Simulation summary

According to DFT (PBEsol), the band of the O-H stretch of weakly hydrogen-bonded OH bonded to Si (the higher in wavenumber of 2 such; 3 modes per cell) at the reacting site before the step O-H* + Hf(OiPr)4 → O-Hf(OiPr)3* + iPrOH on OH-terminated α-cristobalite SiO2(101) with 4.9 single Si-OH groups per nm² (cell covering 1.6 square nanometres) (remark: not checked against measurements; rough, from few k-points) has an in-plane infrared intensity Ix + Iy per cell of 1200 km/mol.